orthorhombic Ba3NbO5 [No. 71] by PBEsol+DMFT -> largest local d moment surviving at long times in the paramagnet 0.410 μ_B, largest instantaneous d-electron local moment 1.440 μ_B, QP mass enhancement 1.396